Calculated properties

Within PBEsol on r²SCAN geometries, one impact of a neutral 35 eV Ar atom on amorphous SiO2 (1.4 free OH nm⁻²) (incidence along the surface normal, lateral distance 0.34 Å to the O atom 0.6 Å below the top and 1.46 Å to the Si atom 1.2 Å below the top, slab temperature 0 K) (remark: not checked against measurements; one trajectory, not a mean; a learned potential made the glass) is found to have a post-impact energy change, relaxed slab holding the Ar plus departed species at rest, referenced to the pristine slab plus free projectile of 2.40 eV.
Within r2SCAN, one impact of a neutral 50 eV Ar atom on hydroxylated α-Al2O3(0001), with 15.3 bridging OH per nm² (incident along the normal, on a line that passes 1.44 Å from H 0.8 Å above the top and 0.95 Å from O at the top, slab at 0 K) (remark: not checked against measurements; a longer run might end differently; one trajectory, not a mean) is found to have a post-impact energy of the relaxed slab and all species leaving it, kinetic energy excluded, with respect to the original slab and the isolated projectile of 4.09 eV.